First-principles data

Q: What does rev-vdW-DF2//r2SCAN+rVV10 give for the etch step (*Ge)2SiCl2 → the surface without it + SiCl2(g) (SiCl2 leaving; once the site has reacted with 1 Cl2; Ge in place of three of the site's Si neighbours) on Si(100)-(2×1), with one Cl on each dimer atom (1.18 nm² cell) (remark: r2SCAN+rVV10 missed its lab check on desorption; includes the strain of a crowded layer)?
A: The ΔE_r for forming the separated products is 0.85 eV and the reaction energy of the product desorption step is 0.25 eV.